{"compound": "MoN", "space_group": "Pnma", "system": "one S atom captured by the N monovacancy", "method": "PBEsol on rescaled r2SCAN geometries", "remark": "not checked against measurements; the small cell strains the interstitial, raising its energy", "base-10 logarithm of the number of vacancies per host atom needed to bind half of the sulfur atoms at 100 °C": -55.6, "base-10 logarithm of the number of vacancies per host atom needed to bind half of the sulfur atoms at 400 °C": -30.8, "base-10 logarithm of the number of vacancies per host atom needed to bind half of the sulfur atoms at 800 °C": -19.3}
{"compound": "Au(111) (clean surface)", "system": "ordered monolayer of the alcohol C10H5F17O (R-OH → RO* + ½ H2, R = 1H,1H,2H,2H-perfluorodecyl), 1-molecule cell, 2.29 molecules/nm²", "method": "BEEF-vdW on rev-vdW-DF2 geometries", "remark": "this kind of calculation missed its lab check; such changes were mostly too negative; without the herringbone reconstruction", "work function change upon coating [eV]": 0.53}
{"compound": "theta-Al₂O₃", "space_group": "C2/m", "system": "Sb interstitial migration, path: the lowest for long-range travel along one line, charge -1", "method": "GGA-PBEsol", "remark": "not checked against measurements", "migration energy [eV]": 0.37, "migration volume (positive if pressure raises the barrier) [Å^3]": 3.1, "slope of migration energy vs. tensile biaxial strain in the (001) plane [meV/%]": -25, "strain coefficient of the migration energy under uniaxial tension along [100] [meV/%]": 3}
{"compound": "vacancy-compensated Ho-doped Pca2₁ Hf₀.₅Zr₀.₅O₂, Ho on 18.8% of cation sites and vacancies on 4.69% of O sites", "system": "fully relaxed, one Hf₁₃Zr₁₃Ho₆O₆₁ special quasirandom structure (SQS), single-domain, x_1 along the long axis and x_3 along P, with P referenced to fluorite", "method": "HSE", "remark": "not checked against measurements; the polar phase is strongly distorted; a more distorted form of the stress-free polar phase is lower", "piezoelectric tensor component e31 [C/m2]": 0.03, "piezoelectric tensor component e32 [C/m2]": -0.39, "piezoelectric tensor component e15 [C/m2]": 0.04, "piezoelectric tensor component e24 [C/m2]": 0.47}